gaseous ZnCl(NMe2), name: chloro(dimethylamido)zinc | PBE0-D3(BJ)//ωB97X-D3(BJ) (remark: not checked against measurements) | vertical ionization energy 7.95 eV | adiabatic ionization energy 7.77 eV | adiabatic electron affinity 0.63 eV | anion vertical detachment energy 1.85 eV
gaseous B(CF3)Cl2, name: dichloro(trifluoromethyl)borane | B2GP-PLYP-D3(BJ)//ωB97X-D3(BJ) | vertical ionization energy 12.22 eV | adiabatic ionization energy 11.20 eV
gaseous As(SiH3), name: (silyl)arsenic | B2GP-PLYP-D3(BJ)//ωB97X-D3(BJ) (remark: not checked against measurements) | vertical ionization energy 9.11 eV | adiabatic ionization energy (the cation is rearranged) 8.27 eV | vertical electron affinity 1.38 eV | adiabatic electron affinity 1.50 eV | anion vertical detachment energy 1.62 eV
gaseous Ru(MeCp)2, name: bis(methylcyclopentadienyl)ruthenium | B2GP-PLYP-D3(BJ)//ωB97X-D3(BJ) | vertical ionization energy 7.27 eV
gaseous MgMeCl, name: chloro(methyl)magnesium | PBE0-D3(BJ)//ωB97X-D3(BJ) (remark: not checked against measurements) | vertical ionization energy 9.82 eV | adiabatic ionization energy 9.16 eV | adiabatic electron affinity 0.59 eV | anion vertical detachment energy 1.17 eV
gaseous SiH3(dmp), name: (3-dimethylaminopropyl)silane | CCSD(T)//ωB97X-D3(BJ) (remark: not checked against measurements) | vertical ionization energy 8.50 eV | adiabatic ionization energy (the cation is rearranged) 7.66 eV
gaseous SiFClBr2, name: dibromochlorofluorosilane | CCSD(T)//ωB97X-D3(BJ) | vertical ionization energy 11.24 eV | adiabatic ionization energy 10.77 eV
gaseous CH2ClCH2Cl, name: 1,2-dichloroethane | CCSD(T)//ωB97X-D3(BJ) | vertical ionization energy 11.29 eV | adiabatic ionization energy 10.69 eV
gaseous SiMe3(NMe2), name: (dimethylamino)trimethylsilane (DMATMS) | ωB97M-V//ωB97X-D3(BJ) (remark: not checked against measurements) | vertical ionization energy 8.06 eV | adiabatic ionization energy 7.52 eV
gaseous WSF, name: fluorosulfidotungsten | ωB97M-V//ωB97X-D3(BJ) (remark: not checked against measurements) | vertical ionization energy 9.20 eV | adiabatic ionization energy 8.48 eV | vertical electron affinity 2.06 eV
gaseous RhOF2, name: difluorooxorhodium | r2SCAN-D4//ωB97X-D3(BJ) (remark: not checked against measurements) | vertical ionization energy 11.14 eV | vertical electron affinity 2.11 eV | adiabatic electron affinity 2.92 eV
gaseous MoF2, name: molybdenum difluoride | r2SCAN-D4//ωB97X-D3(BJ) (remark: not checked against measurements) | vertical ionization energy 9.04 eV | adiabatic ionization energy 8.89 eV | vertical electron affinity 0.75 eV